DFT results

| Crystal | Case | Functional | Remark | Result |
|---|---|---|---|---|
| Si(100)-(2×1) with 0.5 ML NH2 and 0.5 ML H (one of each on every dimer, NH2 all on one side of the row) | band of the rock of CH3 bonded to N (mixed with the rock of CH3 bonded to C; the lower in wavenumber of 2 such; 6 modes per cell) at the reacting site after the step N-H* + Hf(NEtMe)4 → N-Hf(NEtMe)3* + HNEtMe, 1.2 nm² supercell | rev-vdW-DF2 | not checked against measurements; the product may have lower forms | absolute IR intensity A per cell (E-field perpendicular to the surface) 2.6 km/mol |
| a-InGaZnO (In:Ga:Zn = 2:1:2) | O atom (bonded to 2 In and 1 Zn; to 2 In, 1 Ga and 1 Zn without the defect; 2.93 Å from the defect) at an O vacancy (charge 0; the missing O was bonded to 2 Ga and 1 Zn; nearest metals Ga at 1.3 Å, Zn at 1.9 Å, Ga at 2.7 Å, Zn at 2.8 Å and In at 3.4 Å) | LAK on r²SCAN geometries | such values missed their lab check; a learned potential made the glass; includes a lasting rearrangement of the glass | C_Q(¹⁷O) 4.41 MHz |